Computed values

Crystal; Space group; Theory; Remark; ΔEf [eV/atom]
Ru2HfP2; I4/mmm, #139; RPA@r²SCAN; -; -0.7
LaY2InN; P4/mmm; PET-OMAD-S (machine-learned potential); -; -1.0
Cd5SeTe4; Imm2; PBEsol+D3(BJ); -; -0.3
V3CN2; Ima2; BEEF-vdW; doubtful: it includes the strain energy of another functional's geometry; -0.6
Bi4O4TeS; Cmmm, #65; GGA-PBEsol; doubtful: it relaxed to a cell whose proportions differ from the given one's by over 8%; -1.0
SnAl2Se; I-42d, #122; SCAN; doubtful: it includes the strain energy of another functional's geometry; -0.3
Cd5Se4Te; C2/m, #12; rev-vdW-DF2; doubtful: it includes the strain energy of another functional's geometry; -0.4
ZrRb2Cl4Br2; I4/mmm, #139; HSE; doubtful: it includes the strain energy of another functional's geometry; -2.0
CdMgO2; Pmmn, #59; GGA-PBEsol; -; -1.9
AlGa2InSb3As; Amm2, #38; PET-MAD-S 1.6 (machine-learned potential); -; -0.3
titanite-type TaAlCaO5; -; MACE-MPA-0 (machine-learned potential); -; -3.2
Sr2Ba2SSe3; Pmmm, #47; WC; -; -2.2
Rh2CuGe; P4/mmm; MS-B86bl; doubtful: it includes the strain energy of another functional's geometry; -0.3
Ir3Ru3W2; P-6m2, #187; r²SCAN; -; -0.3
Ta3Zr3SiAs2; P-62m, #189; AM05; doubtful: it includes the strain energy of another functional's geometry; -0.8
Ga3InSb4; Pmm2, #25; r²SCAN; -; -0.2
PbRh4Y4Si3; I4mm, #107; PET-OMat-S (machine-learned potential); -; -0.9
Rb4HgSb2; R-3m; r²SCAN+rVV10; doubtful: it includes the strain energy of another functional's geometry; -0.5
Ga2CuAuTe4; I-42m, #121; DFT-LDA; -; -0.1
Zn3Cd3S2Te4; Cm, #8; r²SCAN+D3(BJ)-ATM; -; -0.6
IrMoVTi; F-43m, #216; RPA@r²SCAN; -; -0.5
Pb7S2Se2Te3; R-3m, #166; GGA-PBEsol; -; -0.5
SnZnCuIr; I-4m2, #119; DFT-LDA; -; -0.1
Au2GeSSe2; Cmc21; r²SCAN; -; -0.2